Crystal & Symmetry & Case & Method & Remark & Result \\
\hline
gaseous WO(NH2) & - & name: amidooxotungsten & ωB97X-D3(BJ) & - & zero-point energy 0.746 eV; lowest harmonic wavenumber 185 cm-1; highest harmonic wavenumber 3660 cm-1 \\
Ruddlesden-Popper phase Ba2TiO4 & - & (001) film at +2% biaxial strain, space group Cmcm, the ideal Ruddlesden-Popper cell's axes a ≤ b & r²SCAN+rVV10 & this method missed its lab check; r2SCAN+rVV10 missed a lab check of how strain shifts anatase's soft mode & soft-mode frequency along a 142 cm-1; soft-mode frequency along b 142 cm-1; soft-mode frequency along c 190 cm-1; soft-mode share of the ionic permittivity along a 0.40; soft-mode share of the ionic permittivity along b 0.40; soft-mode share of the ionic permittivity along c 0.50 \\
(Zn, Sb) co-doped rutile TiO2 with 1 Zn and 2 Sb on Ti sites in 8 formula units & - & most stable arrangement identified, unstressed, Imm2 (No. 44) & DD-PBE0 on r²SCAN+rVV10 geometries & not checked against measurements & theoretical band gap 3.55 eV \\
InAl7N8 & Cm & Mo on In's site, an ordered alloy & DD-RSH-CAM & - & distance from the Mo atom to its nearest neighbour, N (charge 0) 1.99 Å; displacement of the Mo atom from the lattice site (charge 0) 0.17 Å; distance from the Mo atom to its nearest neighbour, N (charge -1) 2.05 Å; displacement of the Mo atom from the lattice site (charge -1) 0.14 Å \\
surface decomposition of CH3N* to CH3* + N* on the Al termination of Al3Ti(110) & - & - & RPBE//rev-vdW-DF2 & not checked against measurements & reaction energy (each species adsorbed separately) 0.06 eV \\
dissociation of adsorbed AlCl2 into adsorbed AlCl and Cl on Co(0001) & - & - & optB88-vdW//rev-vdW-DF2 & the same calculation in rev-vdW-DF2 missed its lab check & activation barrier from the adsorbed reactant 0.05 eV \\
gaseous Sc(vinyl)2 & - & name: divinylscandium & ωB97M-V//ωB97X-D3(BJ) & not checked against measurements & adiabatic electron affinity (the anion is rearranged) 0.48 eV \\
interstitial O atom in the vicinity of the a-Al2O3/a-InGa3Zn2O8 interface & - & 0.9 Å into the amorphous InGa3Zn2O8 from interface 2, bonded to 1 Al + 1 Ga + 1 O at charge +2, bonded to 1 Ga + 1 In + 1 Zn at charge -2 & HSE06 & one site in one model; a metastable level; the glass itself may hold the carrier; this method missed its lab check & transition level above valence band of amorphous Al2O3 (+1/0) 0.28 eV; transition level below conduction band of amorphous Al2O3 (+1/0) 5.16 eV \\
dissociation step *CCHCC → *CCHC + *C on the (211) facet of Ir & - & - & rev-vdW-DF2 & - & C-C distance in the transition state (breaking bond) 2.15 Å; magnitude of the transition state's imaginary frequency (rigid slab) 391 cm-1; net Bader charge on the adsorbate in the transition state -0.99 e; zero-point correction to the forward barrier -0.06 eV \\
wurtzite ZnO co-doped with Li (4.17% of cation sites) and Sc (4.17% of cation sites) & - & fully relaxed, single Zn44Li2Sc2O48 SQS & r2SCAN & not checked against measurements & electromechanical coupling kt² 9.4 % \\
a 3-atom Sn cluster on bare cubic TaN(100), distorted & - & lowest form found, unreacted with the surface & RPBE & the same calculation in r2SCAN+rVV10 missed its lab check; a soft, vacancy-free slab, unlike the real crystal & binding energy per atom against isolated adatoms (positive if bound) 0.01 eV; energy to detach one atom as an isolated adatom -0.01 eV; binding energy per atom against free atoms (positive if bound) 2.68 eV \\
oxidation by aqueous H2O2 of the Si–Si bond in silicon modeled as a Si(SiH3)2(OH)–SiH3 cluster & - & 1 further explicit water, etchant at 1 mol/L, multistep oxidation & ωB97M-V/C-PCM//B3LYP-D4 & this method missed its lab check & Gibbs energy of the reactant complex relative to the separated reactants (25 °C) 29.2 kJ/mol; Gibbs energy of the first transition state relative to the separated reactants (Si-O forms and 2 H transfers, 25 °C) 120.9 kJ/mol; Gibbs energy of the intermediate relative to the separated reactants (adduct, 25 °C) 100.8 kJ/mol; Gibbs energy of the second transition state relative to the separated reactants (Si-O forms, Si-Si breaks, O-O breaks and 2 H transfers, 25 °C) 126.2 kJ/mol; Gibbs energy of the product complex relative to the separated reactants (25 °C) -502.2 kJ/mol \\
clean (111) surface of copper in comparison with amorphous SiO2 bearing 4.1 OH per square nanometer & - & initial uptake of dichlorobis(cyclopentadienyl)hafnium after the inhibitor aniline (100 Pa; a full layer wherever it stays), at 10 Pa precursor & transition-state theory on rev-vdW-DF2//r²SCAN+rVV10 (no better than guessing on published processes) & this method missed its lab check on sticking probabilities; first steps on ideal surfaces, not a film's selectivity; one patch of a glass that a learned potential made; the limits are for a further step that takes 1 s or no time; the reference surface relaxed to a lower form; the slab has a lower form; this approach missed its lab check on selectivity; uptake on Cu(111) may be too low; uptake on SiO2 may be too low & lower limit of log10 of the uptake rate on Cu(111) over that on SiO2 (150 °C) -6.3; lower limit of log10 of the uptake rate on Cu(111) over that on SiO2 (250 °C) -6.2; lower limit of log10 of the uptake rate on Cu(111) over that on SiO2 (350 °C) -4.9; upper limit of log10 of the uptake rate on Cu(111) over that on SiO2 (150 °C) 0.6; upper limit of log10 of the uptake rate on Cu(111) over that on SiO2 (250 °C) 0.8; upper limit of log10 of the uptake rate on Cu(111) over that on SiO2 (350 °C) 1.0 \\
initially bare monoclinic HfO2(-111), then modified (added HCl: 3.1 per nm²) & - & recoil ejection of Cl from the surface, 6.016 eV primary knock-on atom Cl in the topmost position, 1 Cl–Hf bond to the slab, directed along the normal toward vacuum, 1.31 nm² cell, 0 K, one simulation & r²SCAN molecular dynamics & the fragment may still share charge with the slab where its flight was stopped & greatest force pulling the Cl back 1.90 eV/Å; rise of the Cl at the greatest force 0.65 Å; angle of its flight from the normal (as the Cl comes clear) 2 degrees; kinetic energy of its lateral motion (as the Cl comes clear) 0.00 eV; kinetic energy of the slab (as the Cl comes clear) 0.19 eV; largest displacement in the slab (as the Cl comes clear) 0.41 Å \\
(OH + H)/Si(100)-(2×1) (one pair per dimer, all OH on one side of the row) & - & C atom (in C5H2F6O2; bonded to O and 2 C, and to Si of the surface) of reacted hexafluoroacetylacetone (enol) (inserted into a surface Si-Si bond), adsorbate coverage of 0.85 per nm² & r²SCAN+rVV10 & other products may be lower & bond length C-O 1.43 Å; shortest bond length C-C 1.51 Å; longest bond length C-C 1.54 Å; bond length C-Si (to the surface) 1.97 Å; height above the adsorbate-free surface's top heavy atom 0.1 Å \\
gaseous WO2(OMe)2 & - & name: dimethoxodioxotungsten & B2GP-PLYP-D3(BJ)//ωB97X-D3(BJ) & not checked against measurements & adiabatic ionization energy 10.15 eV; adiabatic electron affinity 0.66 eV; anion vertical detachment energy 1.86 eV \\
the gas-phase dissociative electron attachment e⁻ + Co(CO)(NO)(NCMe) → Co(NO)(NCMe)⁻ + CO & - & NCMe: acetonitrile & PBE0-D3(BJ)//ωB97X-D3(BJ) & not checked against measurements & thermochemical threshold energy at 0 K 0.41 eV \\
Zr3Cu4Ge2 & P-62m & r2SCAN structure & LAK & - & ballistic conductance per area (across the (0001) plane) 0.209 ×10¹⁵ S/m²; ballistic conductance per area (across the (10-10) plane) 0.224 ×10¹⁵ S/m²; ballistic conductance per area (across the (11-20) plane) 0.222 ×10¹⁵ S/m²; ballistic conductance per area (across the (10-11) plane) 0.233 ×10¹⁵ S/m² \\
InGaZnO4 & P2/m & Zn on In's site, Ga and Zn ordered in rows, charge 0, spin 1/2, on the In site with 6 O at a mean 2.19 Å, about C2h symmetry, nucleus: Ga with 5 O at 1.87 to 2.17 Å, 3.89 Å from the atom with the most spin, mean of 2 alike & PBEsol on HSE06 geometries & - & quadrupole coupling eQVzz/h of ⁶⁹Ga 6.80 MHz; net spin on the atom (in its Voronoi cell) 0.000 electrons \\
Ru & P63/mmc & interstitial H at the I1 stacking fault on (0001) & RPBE on r²SCAN geometries & not checked against measurements & segregation energy (on the lowest site in the fault, negative if bound) -0.077 eV \\
hydroxylated alpha-Al2O3 (0001) surface with 15.3 bridging OH groups per square nanometre & - & reaction OH* + EtSH → SEt* + H2O (surface group's replacement), 1.37 nm² surface cell & r²SCAN+rVV10 & not checked against measurements; the product isn't quite the equation's & reaction energy (from the separated reactants to the separated products) 2.53 eV; reaction energy (from the separated reactants to the adsorbed products, before desorption) 1.53 eV; desorption energy of the gaseous product 1.00 eV \\
La in place of Zr at the 180° domain wall on (100) in polar orthorhombic (Pca21) ZrO2 & - & with the tetragonal pattern kept and the polar layers in register, charge -1, defect at (0, 0, 0) of the non-polar parent's cell, one defect per 51 Å² of wall, wall moving with oxygen staying in its cation tetrahedron & r²SCAN on r²SCAN+rVV10 geometries & not checked against measurements; the wall slides freely from some places; the fixed cell favours places midway through a step; depends on the cell's width; uncorrected for its images' field, which can attract the wall & highest overall climb for the wall to pass the defect (easier direction) 0.340 eV; highest overall climb for the wall to pass the defect (harder direction) 0.347 eV \\
aluminium nitride & - & B_Al, using elemental reference phases for the atomic chemical potentials & HSE06 & not checked against measurements & formation energy with Fermi level in mid gap 2.45 eV; most stable charge with Fermi level in mid gap 0.00 e; formation energy with Fermi level at valence band top (charge 0) 2.45 eV \\
metallic silver & Fm-3m & interstitial F (F_i) diffusion & RPBE on rescaled r²SCAN geometries & not checked against measurements & migration barrier for diffusion in three dimensions (without zero-point energy) 0.21 eV; migration barrier for diffusion in three dimensions (with zero-point energy from r2SCAN) 0.21 eV \\